Computed values

We ran TASK on cation-ordered rock salt lithium orthoniobate and found that its calculated E$_{gap}$ is 5.0 eV.
When S$_{3}$Sc$_{2}$Y [P$\bar{3}$m1, No. 164] is calculated with r2SCAN, the calculated E$_{gap}$ is 0.0 eV.